Within transition-state theory on r2SCAN+rVV10, the reaction O-H* + Ru(tmm)(CO)3 → O-Ru(CO)3(tmm·H)* (Ru(tmm)(CO)3 = tricarbonyl(trimethylenemethane)ruthenium) at a full inhibitor layer of butyltrihydroxysilane (bound by Si(nBu)(OH)3 + H* → SiC4H11O2* + H2O; 2.8 per nm²) on amorphous SiO2 with 4.1 OH per 100 Å² of surface (1.45 nm² supercell, gas pressure 10 Pa) (remark: not checked against measurements; from a constrained structure, not a true saddle; one patch of a glass that a learned potential made; the product can fall back, so it assumes a further step that takes 1 s; the slab has a lower form; the true top may be higher; with estimated vibrations) is found to have a log10 of the net rate per site in s⁻¹ at 150 °C, ignoring competing reactions of -12.3, a log10 of the net rate per site in s⁻¹ at 250 °C, ignoring competing reactions of -12.7 and a log10 of the net rate per site in s⁻¹ at 350 °C, ignoring competing reactions of -12.9.

Within transition-state theory on rev-vdW-DF2//r2SCAN+rVV10, the reaction [C4H9S]* + InMe3 → Me* + [C4H9S]InMe2 (InMe3 = trimethylindium) at a full inhibitor layer of butanethiol (bound by BuSH → C4H9S* + ½ H2; 5.9 per nm²) on bare (110) face of molybdenum (1.54 nm² supercell, gas pressure 10 Pa) (remark: not checked against measurements; from a constrained structure, not a true saddle; other bonds change too; the top may be a constrained point on the way into the layer; with estimated vibrations) is found to have a log10 of the net rate per site in s⁻¹ at 150 °C, ignoring competing reactions of -34.2, a log10 of the net rate per site in s⁻¹ at 250 °C, ignoring competing reactions of -27.8 and a log10 of the net rate per site in s⁻¹ at 350 °C, ignoring competing reactions of -23.3.

The reaction O-H* + Mo(MeCp)(CO)2(NO) → O-Mo(CO)2(NO)* + MeCpH (Mo(MeCp)(CO)2(NO) = dicarbonyl(methylcyclopentadienyl)(nitrosyl)molybdenum) at a full inhibitor layer of acetylacetone (enol) (bound by Hacac + OH* → C5H7O2* + H2O; 3.6 per nm²) on amorphous Al2O3 with 7.2 OH per 100 Å² of surface (1.11 nm² supercell, gas pressure 10 Pa) was studied in transition-state theory on optB88-vdW//r2SCAN+rVV10 (remark: not checked against measurements; a surface atom is drawn up, over an unknown barrier; an unconfirmed saddle; one patch of a glass that a learned potential made; the slab has a lower form; with estimated vibrations), where its log10 of the net rate per site in s⁻¹ at 150 °C, ignoring competing reactions equals -23.8, its log10 of the net rate per site in s⁻¹ at 250 °C, ignoring competing reactions equals -19.7 and its log10 of the net rate per site in s⁻¹ at 350 °C, ignoring competing reactions equals -16.9.

Within transition-state theory on HSE06-D3(BJ)//r2SCAN+rVV10, the reaction [C2H3O2]* + HfCp2Cl2 → Cl* + [C2H3O2]Hf(C5H5)2Cl (HfCp2Cl2 = dichlorobis(cyclopentadienyl)hafnium) at a full inhibitor layer of acetic acid (bound by AcOH + NH2* → C2H3O2* + NH3; 4.3 per nm²) on amorphous Si3N4 with surface densities of 4.3 NH2 and 4.3 NH per nm² (1.16 nm² supercell, gas pressure 10 Pa) (remark: not checked against measurements; from a constrained structure, not a true saddle; its edge-sharing tetrahedra may be unusually reactive; one patch of a glass that a learned potential made; the slab has a lower form; with estimated vibrations) is found to have a log10 of the net rate per site in s⁻¹ at 150 °C, ignoring competing reactions of -24.2, a log10 of the net rate per site in s⁻¹ at 250 °C, ignoring competing reactions of -20.0 and a log10 of the net rate per site in s⁻¹ at 350 °C, ignoring competing reactions of -17.2.

The reaction WCl5 → WCl4* + Cl* at a full inhibitor layer of acetic acid (bound by AcOH → C2H3O2* + ½ H2; 7.4 per nm²) on bare W(110) (1.48 nm² cell, gas at 10 Pa) was studied in transition-state theory on r2SCAN+rVV10 (remark: not checked against measurements; from a constrained structure, not a true saddle; the adsorbed precursor is ionized, so this holds only at about one per cell; the final products' energy is unknown; with estimated vibrations), where its log10 of the net rate per site in s⁻¹ at 250 °C, ignoring competing reactions equals -40.6, its log10 of the net rate per site in s⁻¹ at 400 °C, ignoring competing reactions equals -31.7 and its log10 of the net rate per site in s⁻¹ at 550 °C, ignoring competing reactions equals -26.0.

The reaction HfCp(NMe2)3 → C11H22HfN3* + H* (by C-H scission; HfCp(NMe2)3 = (cyclopentadienyl)tris(dimethylamido)hafnium) at a full inhibitor layer of aniline (bound by aniline → C6H6N* + ½ H2; 5.4 per nm²) on bare (111) face of copper (1.48 nm² supercell, gas pressure 10 Pa) was studied in transition-state theory on r2SCAN+rVV10 (remark: not checked against measurements; a surface atom is drawn up, over an unknown barrier; from a constrained structure, not a true saddle; the final products' energy is unknown; with estimated vibrations), where its log10 of the net rate per site in s⁻¹ at 150 °C, ignoring competing reactions equals -33.9, its log10 of the net rate per site in s⁻¹ at 250 °C, ignoring competing reactions equals -27.9 and its log10 of the net rate per site in s⁻¹ at 350 °C, ignoring competing reactions equals -23.8.

Within transition-state theory on HSE06-D3(BJ)//r2SCAN+rVV10, the reaction O-H* + HfCl4 → O-HfCl3* + HCl at a full inhibitor layer of acetylacetone (enol) (bound by Hacac + OH* → C5H7O2* + H2O; 3.1 per nm²) on amorphous Ta2O5 with 4.7 OH per 100 Å² of surface (1.27 nm² supercell, gas pressure 10 Pa) (remark: not checked against measurements; one patch of a glass that a learned potential made; the slab has a lower form; with estimated vibrations) is found to have a log10 of the net rate per site in s⁻¹ at 150 °C, ignoring competing reactions of 4.0, a log10 of the net rate per site in s⁻¹ at 250 °C, ignoring competing reactions of 4.1 and a log10 of the net rate per site in s⁻¹ at 350 °C, ignoring competing reactions of 4.1.

Within transition-state theory on rev-vdW-DF2//r2SCAN+rVV10, the reaction SiMe3(NMe2) → SiMe3* + NMe2* (opening one of the surface's Si-Si bonds; SiMe3(NMe2) = (dimethylamino)trimethylsilane) on Si(100)-(2×1):H with one H per dimer atom (1.18 nm² supercell, gas pressure 10 Pa) (remark: this method missed its lab check on sticking probabilities; the product can fall back, so it assumes a further step that takes 1 s; with estimated vibrations) is found to have a log10 of the net rate per site in s⁻¹ at 150 °C, ignoring competing reactions of -22.1, a log10 of the net rate per site in s⁻¹ at 250 °C, ignoring competing reactions of -18.2, a log10 of the net rate per site in s⁻¹ at 350 °C, ignoring competing reactions of -16.3 and a log10 of the net rate per site in s⁻¹ at 450 °C, ignoring competing reactions of -16.0.

Within transition-state theory on rev-vdW-DF2//r2SCAN+rVV10, the reaction [C5H14NSi]* + HfCp2Cl2 → Cl* + [C5H14NSi]Hf(C5H5)2Cl* (HfCp2Cl2 = dichlorobis(cyclopentadienyl)hafnium) at a full inhibitor layer of (dimethylamino)trimethylsilane (bound by SiMe3(NMe2) → SiC5H14N* + ½ H2; 1.9 per nm²) on bare (0001) face of ruthenium (1.57 nm² supercell, gas pressure 10 Pa) (remark: not checked against measurements; an unconfirmed saddle; the product can fall back, so it assumes a further step that takes 1 s; with estimated vibrations) is found to have a log10 of the net rate per site in s⁻¹ at 150 °C, ignoring competing reactions of -16.1, a log10 of the net rate per site in s⁻¹ at 250 °C, ignoring competing reactions of -15.8 and a log10 of the net rate per site in s⁻¹ at 350 °C, ignoring competing reactions of -15.5.

Within transition-state theory on optB88-vdW//r2SCAN+rVV10, the reaction O-H* + Ru(EtCp)2 → O-Ru(EtCp)* + EtCpH (Ru(EtCp)2 = bis(ethylcyclopentadienyl)ruthenium) at a full inhibitor layer of butylphosphonic acid (bound by BuPO3H2 + OH* → PC4H10O3* + H2O; 3.3 per nm²), less one molecule per cell, on amorphous HfO2 with 6.7 OH per 100 Å² of surface (1.19 nm² supercell, gas pressure 10 Pa) (remark: not checked against measurements; an unconfirmed saddle; one patch of a glass that a learned potential made; with estimated vibrations) is found to have a log10 of the net rate per site in s⁻¹ at 150 °C, ignoring competing reactions of -12.0, a log10 of the net rate per site in s⁻¹ at 250 °C, ignoring competing reactions of -6.7 and a log10 of the net rate per site in s⁻¹ at 350 °C, ignoring competing reactions of -5.2.

Within transition-state theory on rev-vdW-DF2//r2SCAN+rVV10, the reaction Ge-H* + Hf(NMe2)4 → Ge-Hf(NMe2)3* + HNMe2 (Hf(NMe2)4 = tetrakis(dimethylamido)hafnium) on Si0.5Ge0.5(100)-(2×1), with one H on each dimer atom (1.22 nm² cell, gas at 10 Pa) (remark: this method missed its lab check on sticking probabilities; one random arrangement of the alloy) is found to have a log10 of the net rate per site in s⁻¹ at 150 °C, ignoring competing reactions of 1.1, a log10 of the net rate per site in s⁻¹ at 250 °C, ignoring competing reactions of 0.4, a log10 of the net rate per site in s⁻¹ at 350 °C, ignoring competing reactions of 0.0 and a log10 of the net rate per site in s⁻¹ at 450 °C, ignoring competing reactions of -0.3.

The reaction C3H9Si* + H2O → C3H10OSi + H* at a full inhibitor layer of (dimethylamino)trimethylsilane (bound by SiMe3(NMe2) + H* → SiC3H9* + C2H7N; 3.4 per nm²) on amorphous TiO2 with 4.1 OH per 100 Å² of surface (1.46 nm² supercell, gas pressure 10 Pa) was studied in transition-state theory on optB88-vdW//r2SCAN+rVV10 (remark: r2SCAN+rVV10 missed its lab check on layers' densities and losses; one patch of a glass that a learned potential made; with estimated vibrations), where its log10 of the net rate per site in s⁻¹ at 150 °C, ignoring competing reactions equals -8.9, its log10 of the net rate per site in s⁻¹ at 250 °C, ignoring competing reactions equals -7.0, its log10 of the net rate per site in s⁻¹ at 350 °C, ignoring competing reactions equals -5.8 and its log10 of the net rate per site in s⁻¹ at 450 °C, ignoring competing reactions equals -4.8.

The reaction SiMe(NMe2)3 → C7H20N3Si* + H* (by C-H scission, with the H going to the surface's N; SiMe(NMe2)3 = tris(dimethylamino)(methyl)silane) on pristine TiN(100) (1.16 nm² supercell, gas pressure 10 Pa) was studied in transition-state theory on rev-vdW-DF2//r2SCAN+rVV10 (remark: this method missed its lab check on sticking probabilities; the product can fall back, so it assumes a further step that takes 1 s; with estimated vibrations), where its log10 of the net rate per site in s⁻¹ at 150 °C, ignoring competing reactions equals -18.2, its log10 of the net rate per site in s⁻¹ at 250 °C, ignoring competing reactions equals -18.3, its log10 of the net rate per site in s⁻¹ at 350 °C, ignoring competing reactions equals -18.3 and its log10 of the net rate per site in s⁻¹ at 450 °C, ignoring competing reactions equals -18.3.